Simulation summary

[ωB97M-V/SMD//B3LYP-D4] first transition state in the aqueous cleavage of the Si-O bond of Si(OSiH3)3-OH (a cluster model of SiO2) by water (helped by NH4⁺), 3 further explicit waters, etchant at 1 mol/L, associative path; at this point: Si-O forms and 2 H transfers: Si-O Wiberg bond order (bond to the leaving group) = 0.67, intrinsic atomic orbital charge on the central Si = 1.85 e, intrinsic atomic orbital charge on the leaving O = -0.86 e, Si-O Wiberg bond order (forming bond) = 0.48
[DFT-r2SCAN] zinc-blende InP [F-43m], Cd on In's site next to P on In's site, charge -1, C1 symmetry, local vibrational mode: the highest of 10: share of the mode's kinetic energy (on the defect's P) = 0.53, share of the mode's kinetic energy (on a P 2.23 Å from the defect's P) = 0.30, share of the mode's kinetic energy (on a P 2.26 Å from the defect's P) = 0.13, angle of the motion from a ⟨110⟩ direction (for the defect's P) = 11 degrees